Calculated properties

formula & symmetry & system & functional & remark & result \\
\hline
monoclinic HfNbMo$_{2}$Co$_{4}$Si$_{4}$ & Pm & - & LDA & - & atomic volume 13 Å³ per atom \\
monoclinic aluminum chloride & C2/m & 2D sheet, layer count 2 & LDA & - & EA 2.8 eV \\
fcc copper & - & substitutional Co, 1-in-27 replacement & PBE & doubtful: it includes the strain energy of another functional's geometry & substitution energy E$_{sub}$ 0.7 eV \\
SnSiGe2 & R3m & neutral Ge-on-Si antisite, 28-atom cell & PBEsol & - & average DOS within approximately ±0.4 eV of the Fermi level 0.070 states/eV per atom \\
monoclinic PdCu$_{5}$(100) surface & C2/m & slab thickness = 19.0 Å & PBE & - & E$_{surf}$ 1.4 J m⁻² \\
orthorhombic In$_{3}$GaP$_{2}$As$_{2}$ & Amm2 & neutral As vacancy (next to 4 In), relative to the pure elements, supercell of 32 atoms & PET-OMat-S (machine-learned potential) & - & ΔE$_{f}$ 1.8 eV \\
MgAgAs-type ScAuSn(110) surface & - & slab thickness = 11.5 Å & SevenNet-l3i5 (machine-learned potential) & - & E$_{surf}$ 0.8 J m⁻² \\
δ′-dititanium nitride & I4$_{1}$/amd & C substitutional on N, 10% C doping & PBEsol & - & unit-cell parameter a 4.117 Å; lattice parameter c 8.790 Å; ⟨d$_{NN}$⟩ (dopant site, 6-fold coordination) 2.069 Å; atomic volume change ΔΩ/Ω$_{0}$ 0.593 % \\